a-InGaZnO4 at a low density of 5.53 g/cm³, O atom (bonded to 2 Ga and 2 Zn at 1.88 to 2.23 Å), defect-free, quenched sample 2
functional: HSE06 on r2SCAN geometries
remark: such values missed their lab check; a learned potential made the glass
quadrupole coupling C_Q of ¹⁷O: 4.07 MHz

amorphous In2O3, O atom (bonded to 4 In; 3.21 Å from the defect) at interstitial H (charge -1; as H on metal; nearest metals In at 1.8 Å, In at 1.9 Å, In at 3.2 Å, In at 3.3 Å and In at 3.4 Å)
functional: r²SCAN
remark: such values missed their lab check; a learned potential made the glass; usually not the lowest form at this charge; includes a lasting rearrangement of the glass
quadrupole coupling C_Q of ¹⁷O: -3.38 MHz
field-gradient asymmetry η: 0.40

amorphous In-Ga-Zn oxide (In:Ga:Zn = 2:2:1), O atom (bonded to 3 In and 1 Zn; 3.86 Å from the defect) at interstitial H (charge +1; as a hydroxyl; nearest metals Ga at 2.5 Å, Zn at 2.6 Å, In at 2.8 Å, In at 2.8 Å and In at 3.0 Å)
functional: HSE06 on r2SCAN geometries
remark: such values missed their lab check; a learned potential made the glass
quadrupole coupling C_Q of ¹⁷O: -2.77 MHz

In-Ga-Zn oxide (amorphous, 4:1:1 metal atomic ratio), O atom (bonded to 2 In and 1 Ga; 3.12 Å from the defect) at interstitial H (charge -1; as a hydroxyl; nearest metals Zn at 2.3 Å, Ga at 2.5 Å, In at 2.5 Å, Zn at 2.7 Å and Ga at 2.8 Å)
functional: HSE06 on r2SCAN geometries
remark: such values missed their lab check; a learned potential made the glass; it may ionize in a larger cell; metals trap two of the electrons, and in HSE06 such forms are almost never as stable as charge +1
quadrupole coupling C_Q of ¹⁷O: 4.02 MHz

In-Ga-Zn oxide (amorphous, 4:2:3 metal atomic ratio), O atom (bonded to 1 In and 2 Ga; to 2 In and 2 Ga without the defect; 3.02 Å from the defect) at an O vacancy holding one H (charge +1; as H on metal; the missing O was bonded to 2 In and 1 Ga; nearest metals Ga at 1.7 Å, In at 2.2 Å, In at 2.3 Å, Zn at 2.7 Å and Zn at 3.5 Å)
functional: HSE06 on r2SCAN geometries
remark: such values missed their lab check; a learned potential made the glass
quadrupole coupling C_Q of ¹⁷O: 6.34 MHz

In-Ga-Zn oxide (amorphous, 5:1:3 metal atomic ratio), O atom (bonded to 2 In, 1 Ga and 1 Zn; 2.69 Å from the defect) at interstitial H (charge -1; as H on metal; nearest metals Zn at 1.7 Å, In at 2.0 Å, In at 3.0 Å, Zn at 3.1 Å and In at 3.5 Å)
functional: HSE06 on r2SCAN geometries
remark: such values missed their lab check; a learned potential made the glass; usually not the lowest form at this charge; the sign means little, as η is near 1
quadrupole coupling C_Q of ¹⁷O: 2.55 MHz

amorphous In-Ga-Zn oxide (In:Ga:Zn = 1:1:2), O atom (bonded to 1 Ga and 2 Zn at 1.85 to 2.03 Å), defect-free, quenched sample 2
functional: LAK on r2SCAN geometries
remark: such values missed their lab check; a learned potential made the glass
quadrupole coupling C_Q of ¹⁷O: -3.13 MHz

In-Ga-Zn oxide (amorphous, 2:1:2 metal atomic ratio), O atom (bonded to 4 In at 2.11 to 2.28 Å), defect-free, quenched sample 2
functional: r2SCAN with semicore states
remark: such values missed their lab check; a learned potential made the glass
quadrupole coupling C_Q of ¹⁷O: -1.57 MHz

amorphous In-Ga-Zn oxide (In:Ga:Zn = 2:1:1), O atom (bonded to 2 In and 1 Ga; 3.87 Å from the defect) at interstitial H (charge +1; as a hydroxyl; nearest metals Zn at 2.6 Å, In at 2.6 Å, In at 2.6 Å, Zn at 3.0 Å and Ga at 3.0 Å)
functional: HSE06 on r2SCAN geometries
remark: such values missed their lab check; a learned potential made the glass
quadrupole coupling C_Q of ¹⁷O: 5.05 MHz

amorphous In-Ga oxide (In:Ga = 3:1), O atom (neighbours Ga at 1.98 Å (which has 4 O), In at 2.18 Å (5 O), In at 2.27 Å (4 O), In at 2.53 Å (6 O); 2.58 Å from the defect) at an O vacancy holding one H (charge +1; as H on metal; the missing O was bonded to 1 In and 2 Ga; nearest metals Ga at 2.1 Å, In at 2.3 Å, Ga at 2.7 Å, Ga at 3.3 Å and In at 3.5 Å)
functional: r²SCAN
remark: such values missed their lab check; a learned potential made the glass; the sign means little, as η is near 1
quadrupole coupling C_Q of ¹⁷O: -2.20 MHz
field-gradient asymmetry η: 0.99

amorphous InZnO_x (In/Zn = 2/1), O atom (bonded to 3 In; 3.22 Å from the defect) at interstitial H (charge +1; as a hydroxyl; nearest metals Zn at 2.3 Å, In at 2.6 Å, In at 2.7 Å, In at 2.8 Å and In at 2.8 Å)
functional: LAK on r2SCAN geometries
remark: such values missed their lab check; a learned potential made the glass
quadrupole coupling C_Q of ¹⁷O: -3.91 MHz

amorphous InZnO_x (In/Zn = 1/1), O atom (bonded to 1 In and 3 Zn; 3.02 Å from the defect) at interstitial H (charge -1; as a hydroxyl; nearest metals Zn at 2.5 Å, Zn at 2.5 Å, Zn at 2.6 Å, In at 2.6 Å and In at 2.6 Å)
functional: r²SCAN
remark: such values missed their lab check; a learned potential made the glass; metals trap two of the electrons, and in HSE06 such forms are almost never as stable as charge +1
quadrupole coupling C_Q of ¹⁷O: -1.68 MHz
field-gradient asymmetry η: 0.59